First-principles data

Mo3Tc on amorphous HfO2 was studied in r²SCAN with HSE06 band edges (remark: a learned potential made the glass; doubtful), where its p-SBH equals 3.98 eV. Within r²SCAN with HSE06 band edges, the crystalline Hf₃AlC₄–a-Al₂O₃ interface, with 4.5 interfacial O atoms per nm² (remark: a learned potential made the glass; doubtful) is found to have a p-SBH of 4.729 eV. Within r²SCAN with HSE06 band edges, crystalline W3YN4 on amorphous HfO2 with 7 O/nm² between them (remark: a learned potential made the glass; doubtful) is found to have a p-SBH of 3.148 eV. the Al₃Au–a-HfO₂ interface was studied in r²SCAN with HSE06 band edges (remark: a learned potential made the glass; doubtful), where its p-SBH equals 4.501 eV. a-Ta₀.₈Tb₀.₂O₂.₃ in contact with 4H-SiC was studied in r²SCAN with hybrid band edges (remark: a learned potential made the glass; 4f levels left out), where its hole injection barrier equals 2.298 eV. Within r²SCAN with HSE06 band edges, crystalline HfMoC2 on amorphous HfO2 with 2 O/nm² between them (remark: a learned potential made the glass; doubtful) is found to have a p-SBH of 4.089 eV. the Nb₃Mo–a-SiO₂ interface was studied in r²SCAN with HSE06 band edges (remark: a learned potential made the glass; doubtful), where its p-SBH equals 5.291 eV. the BaRu–a-Al₂O₃ interface was studied in r²SCAN with HSE06 band edges (remark: a learned potential made the glass; doubtful), where its p-SBH equals 5.053 eV. Within r²SCAN with HSE06 band edges, the crystalline Tc₃Al–a-HfO₂ interface (remark: a learned potential made the glass; doubtful) is found to have a p-SBH of 3.705 eV. Within r²SCAN with HSE06 band edges, crystalline NbWC2 on amorphous HfO2 (remark: a learned potential made the glass; doubtful) is found to have a p-SBH of 3.86 eV. Within r²SCAN with HSE06 band edges, the InRu–a-HfSiO₄ interface (remark: a learned potential made the glass; doubtful) is found to have a p-SBH of 4.611 eV. Within r²SCAN+rVV10 with HSE06 band edges, cubic PbS(100) contacted by orthorhombic IrSi(101) (remark: this method failed a lab check: a barrier's change between two metals on one substrate) is found to have a p-SBH of 0.22 eV. the crystalline TaC–a-HfO₂ interface, with 7 interfacial O atoms per nm² was studied in r²SCAN with HSE06 band edges (remark: a learned potential made the glass; doubtful), where its p-SBH equals 3.864 eV. rhombohedral Bi₂Se₃(0001) contacted by hexagonal Hf(0001) was studied in r²SCAN+rVV10 with HSE06 band edges (remark: this method failed a lab check: a barrier's change between two metals on one substrate), where its p-SBH equals 0.61 eV. Within r²SCAN with hybrid band edges, amorphous Ga0.9Si0.1O1.55 on GaN (remark: a learned potential made the glass) is found to have a hole injection barrier of 1.359 eV. Within r²SCAN with HSE06 band edges, the crystalline AlTa–a-Al₂O₃ interface (remark: a learned potential made the glass; doubtful) is found to have a p-SBH of 4.448 eV. the largely disordered TlW–a-HfO₂ interface, with 2 interfacial O atoms per nm² was studied in r²SCAN with HSE06 band edges (remark: a learned potential made the glass; doubtful), where its p-SBH equals 3.693 eV. Within r²SCAN with HSE06 band edges, IrMn on amorphous SiO2 (remark: a learned potential made the glass; doubtful) is found to have a p-SBH of 4.588 eV. the crystalline Pt₃Ni–a-ZrO₂ interface, with 4.5 interfacial O atoms per nm² was studied in r²SCAN with HSE06 band edges (remark: a learned potential made the glass; doubtful), where its p-SBH equals 2.155 eV. Within r²SCAN with hybrid band edges, amorphous Al0.7Ti0.3O1.41N0.16 on 4H-SiC (remark: a learned potential made the glass) is found to have a hole injection barrier of 2.074 eV. Within r²SCAN with HSE06 band edges, NbRh on amorphous HfO2 (remark: a learned potential made the glass; doubtful) is found to have a p-SBH of 3.966 eV. Within r²SCAN with hybrid band edges, a-Mg₀.₆Y₀.₄O₁.₂ in contact with 4H-SiC (remark: a learned potential made the glass) is found to have a hole injection barrier of 2.668 eV. Within r²SCAN with HSE06 band edges, the RuTa–a-HfSiO₄ interface (remark: a learned potential made the glass; doubtful) is found to have a p-SBH of 4.514 eV. a-Lu₀.₉Zr₀.₁O₁.₅₅ in contact with GaN was studied in r²SCAN with hybrid band edges (remark: a learned potential made the glass), where its hole injection barrier equals 1.212 eV. Within r²SCAN with hybrid band edges, a-B₀.₆Be₀.₄O₁.₃ in contact with 4H-SiC (remark: a learned potential made the glass) is found to have a hole injection barrier of 3.782 eV. Within r²SCAN with HSE06 band edges, the La₃Ti–a-HfSiO₄ interface (remark: a learned potential made the glass; doubtful) is found to have a p-SBH of 5.128 eV. Within r²SCAN with hybrid band edges, a-La₀.₆Si₀.₄O₁.₇ in contact with 4H-SiC (remark: a learned potential made the glass) is found to have a hole injection barrier of 1.732 eV. Within r²SCAN with hybrid band edges, a-Ga₀.₇Si₀.₃O₁.₆₅ in contact with 4H-SiC (remark: a learned potential made the glass) is found to have a hole injection barrier of 2.938 eV. the crystalline Mo₃Nb–a-HfO₂ interface, with 2 interfacial O atoms per nm² was studied in r²SCAN with HSE06 band edges (remark: a learned potential made the glass; doubtful), where its p-SBH equals 3.841 eV. Within r²SCAN with HSE06 band edges, the crystalline WZn–a-ZrO₂ interface, with 2 interfacial O atoms per nm² (remark: a learned potential made the glass; doubtful) is found to have a p-SBH of 3.795 eV. the crystalline Ti₃VN₄–a-ZrO₂ interface was studied in r²SCAN with HSE06 band edges (remark: a learned potential made the glass; doubtful), where its p-SBH equals 4.136 eV. largely disordered Pb on amorphous HfO2 with 4.5 O/nm² between them was studied in r²SCAN with HSE06 band edges (remark: a learned potential made the glass; doubtful), where its p-SBH equals 3.245 eV.